Simulation summary

Task: estimate the r2SCAN meta-GGA result for the (210) surface of ZnSb2O6 (P42/mnm) (remark: may be polar).
Answer: surface energy σ 1.53 J/m^2

Q: What does r2SCAN+U give for Mg3V4(PO4)6 (P-1)?
A: The theoretical Eg^dir is 1.69 eV.

Task: estimate the r2SCAN+U result for lithium chromium oxide (P-3m1).
Answer: ρ 4.24 g cm⁻³

Q: What does GW (G₀W₀@r2SCAN) give for CsPO3 (Pnma) (start: r²SCAN)?
A: The theoretical band gap is 8.42 eV.

Task: estimate the r2SCAN+U+rVV10 result for MnFe4In5O15 (Cmcm).
Answer: shear modulus G 74 GPa and Young's modulus E 197 GPa

Task: estimate the r2SCAN meta-GGA result for Ca2LaSnN (P4/mmm).
Answer: ρ 4.76 g cm⁻³, energy relative to competing phases -91 meV/atom and N(EF) 0.03 per eV per atom

Task: estimate the r2SCAN meta-GGA result for Mg2MnRuN4 (P1).
Answer: ρ 5.77 g cm⁻³, energy relative to competing phases 50 meV/atom and cohesive energy (E_coh) 4.58 eV/atom

Task: estimate the r2SCAN+U result for MnScVO5 (C2/c).
Answer: maximum altermagnetic spin splitting 0.38 eV, average altermagnetic spin splitting 0.110 eV and energy of the lowest non-altermagnetic order relative to the lowest altermagnetic order 0.3 meV per magnetic atom

Task: estimate the r2SCAN+U result for La2CuCrO6 (P-1).
Answer: theoretical band gap 0.88 eV

Q: What does r2SCAN+U give for NiIn3O6 (R-3)?
A: The formation energy is -1.66 eV/atom.

Task: estimate the r2SCAN+rVV10 result for Bi4Fe2O9 (C2).
Answer: formation energy -1.41 eV/atom

Q: What does r2SCAN meta-GGA give for InRhTiO5 (Cc)?
A: The ρ is 6.31 g cm⁻³, the energy relative to competing phases is 42 meV/atom and the cohesive energy (E_coh) is 5.40 eV/atom.

Q: What does r2SCAN meta-GGA give for a TcOsB4(10-11) slab (P-6m2)?
A: The surface energy σ is 3.24 J/m^2.

Task: estimate the HSEsol result for LiAlSnSe4 (I-4).
Answer: formation energy -0.86 eV/atom

Q: What does r2SCAN+rVV10 give for Bi2Cu2O5 (C2/m)?
A: The maximum local magnetic moment is 0.55 μ_B, the Js is 0.00 T and the ferromagnetic stabilization energy relative to the lowest competing magnetic order is -107 meV per magnetic atom.

Task: estimate the r2SCAN+rVV10 result for InAlNbTe5 (P-1).
Answer: atomic volume 32.0 Å^3/atom

Q: What does r2SCAN meta-GGA give for NaLiAlGe (P-3m1)?
A: The atomic volume is 19.3 Å^3/atom.

Q: What does r2SCAN meta-GGA give for Fe4Rh3Ir9 (Pm-3m) (along: 1 0 0)?
A: The [100] ideal tensile strength is 39.1 GPa and the tensile strain at maximum stress is 20 %.

Task: estimate the HSE06 hybrid DFT result for CsZr3F13 (R-3m).
Answer: theoretical band gap 7.97 eV

Q: What does r2SCAN meta-GGA give for CuHfO3 (Cc)?
A: The ρ is 8.43 g cm⁻³, the energy relative to competing phases is 139 meV/atom and the cohesive energy (E_coh) is 6.21 eV/atom.

Q: What does r2SCAN meta-GGA give for MgTiNb2 (P4/nmm)?
A: The maximum local magnetic moment is 0.96 μ_B, the Js is 0.00 T, the absolute spin polarisation at the Fermi level is 0.00 % and the ferromagnetic stabilization energy relative to the lowest competing magnetic order is -17 meV per magnetic atom.

Task: estimate the r2SCAN meta-GGA result for Ca2Mn2C3 (C2/m).
Answer: K0 101 GPa

Q: What does AMSET (on r2SCAN's bands) give for ZnGa2Se4 (P-42c) (light: 520, lifetime: 1, gap: HSE06, bands: semilocal)?
A: The μn in the cell is 281.7 cm²/(V s) and the hole mobility (μh) of the cell's absorber is 31.1 cm²/(V s).

Q: What does r2SCAN+rVV10 give for Pb3CdZn2O6(OH)6 (P21/c)?
A: The shear modulus G is 55 GPa and the Young's modulus E is 144 GPa.

Q: What does r2SCAN+U give for cesium ferrate (Pnma) (remark: the magnetic order is undecided)?
A: The magnetization M is 0.29 μB per atom.

Task: estimate the r2SCAN+rVV10 result for TiVTe2 (P6_3/mmc).
Answer: atomic volume 22.4 Å^3/atom

Q: What does r2SCAN meta-GGA give for Er3Ni4Ge4 (Immm)?
A: The ρ is 9.56 g cm⁻³, the energy relative to competing phases is 10 meV/atom and the N(EF) is 0.52 per eV per atom.

Q: What does r2SCAN meta-GGA give for Cs4NaAgBi2 (C2/m)?
A: The magnetization M is 0.00 μB per atom.

Q: What does r2SCAN meta-GGA give for InB (P-1)?
A: The atomic volume is 18.1 Å^3/atom.

Q: What does r2SCAN+rVV10 give for LiAc2AgAs2Te (R3m)?
A: The K0 is 54 GPa.

Task: estimate the r2SCANh result for PbY2ZrO6 (R3).
Answer: magnetization M 0.00 μB per atom

Task: estimate the r2SCAN meta-GGA result for Ti2SiO6 (Pnma).
Answer: ρ 3.72 g cm⁻³, energy relative to competing phases 70 meV/atom and cohesive energy (E_coh) 6.61 eV/atom